First-principles data

At the DFT (PBE) level, trigonal CdZn2S3 (P3m1) (-1.2% isotropic strain within the (0001) plane) shows an εs of 9.7.
According to r2SCAN meta-GGA, orthorhombic Ga6SbBi5 (Pmm2) has an average DOS within approximately ±0.4 eV of the Fermi level of 0.072 states/eV per atom.
According to PBE+D2, a sheet of ZrMo2O8 (+1% biaxial strain in its plane) has an electron affinity of 5.47 eV.
At the r2SCAN meta-GGA level, tetragonal PbCr2SiO6 (P4mm) shows a computed bandgap energy of 0.00 eV.